{"compound": "CaIrAl5", "space_group": "P4/mmm", "method": "r²SCAN", "states at the Fermi level per eV per atom of its element (Ca 3d)": 0.33, "states at the Fermi level per eV per atom of its element (Ir 5d)": 0.26, "states at the Fermi level per eV per atom of its element (Al 3p)": 0.23}
{"compound": "Al5RhZr", "space_group": "P4/mmm", "method": "r²SCAN", "volume [Å³/atom]": 16.8}
{"compound": "Np2MgK2S6", "space_group": "C2/m", "method": "r²SCAN+rVV10", "mean electron mass [m_e]": 7.80}
{"compound": "Pa3YbO8", "space_group": "Pm-3m", "method": "r²SCAN", "net moment [μB/atom]": 0.08}
{"compound": "Mg2CaSrF8", "space_group": "I-4", "method": "r²SCAN", "hole mass (in the ab plane) [m_e]": 12, "hole mass (along c) [m_e]": 10}
{"compound": "TlBr2", "space_group": "Pnna", "method": "r²SCAN+rVV10", "energy of formation [eV/atom]": -0.71}
{"compound": "Zn5Y2Ge", "space_group": "Cmcm", "method": "r²SCAN", "volume [Å³/atom]": 18.3}
{"compound": "C14H14CdN4S2", "space_group": "P21/c", "method": "r²SCAN+rVV10 shifted to the HSE06 gap", "refractive index at 589 nm (at 7° from c)": 1.68, "refractive index at 589 nm (along b)": 1.74, "refractive index at 589 nm (nearly perpendicular to the bc plane)": 2.05}
{"compound": "Zr2Gd2O5Se2", "space_group": "I4/mmm", "method": "r²SCAN", "quadrupole coupling size (Zr) [MHz]": 21.7, "highest NQR line (Zr) [MHz]": 6.50, "field gradient Vzz (Se) [×10²¹ V/m²]": 0.24, "field gradient's asymmetry (Se)": 0.05}
{"compound": "SrPdBi", "space_group": "P-6m2", "method": "r²SCAN+rVV10", "reflectance (450 nm) [%]": 53, "reflectance (550 nm) [%]": 39, "reflectance (633 nm) [%]": 26, "reflectance (650 nm) [%]": 23}
{"compound": "AcNiSbH", "space_group": "P3m1", "method": "r²SCAN", "resistivity times mean free path along worst axis [×10⁻¹⁶ Ω m²]": 20.1}
{"compound": "lutetium tetraboride", "space_group": "P4/mbm", "method": "r²SCAN", "mean Bader charge (Lu) [e]": 1.78, "mean Bader charge (B) [e]": -0.45}